Simulation summary

r2SCAN+rVV10 gives bis(ethylcyclopentadienyl)ruthenium adsorbed on a full inhibitor layer of aniline (bound by aniline + OH* → C6H6N* + H2O; 2.7 per nm²), less one molecule per cell, on amorphous TiO2 with 4.1 OH per nm² (1.46 nm² cell) (remark: one patch of a glass that a learned potential made) a minimum interatomic distance between C of the adsorbed molecule and Ti of the substrate surface of 3.26 Å, a z(Ru, precursor) − z(top heavy atom, undisturbed layer) of -1.0 Å and an adsorbate net charge from Bader analysis of 0.00 e. harmonic transition-state theory on optB88-vdW//rev-vdW-DF2 predicts that the reaction H2O* + Cl* → HCl* + OH* on Mo/N-terminated β-Mo2N(001) (remark: the same calculation in rev-vdW-DF2 missed its lab check on barriers) has a log10 of the site-normalized backward rate constant in s⁻¹ at unit coverages, 300 °C of 12.8. PBEsol ΔSCF on r2SCAN+rVV10 geometries gives a Si atom (in C3H9Si; bonded to 3 C, and to O of the surface) of the adsorbed product of the step O-H* + SiMe3(NMe2) → O-SiMe3* + HNMe2 on α-quartz SiO2(10-10) with 7.6 vicinal silanols per nm² (at a coverage of 0.76/nm²) (remark: not checked against measurements; the product may have lower forms) an EB(Si 2p3/2) − EB(Si 2p3/2, Si bonded to N and 3 C in SiMe3(NMe2) gas) of 0.62 eV. ωB97M-V//ωB97X-D3(BJ) gives gaseous AsH(vinyl) (name: hydrido(vinyl)arsenic) an As 4p AO contribution to the excess-electron MO (optimized anion) of 82 %, a C 2p AO contribution to the excess-electron MO (optimized anion) of 17 % and an RMS orbital radius of the additional electron in the relaxed negative ion of 2.0 Å.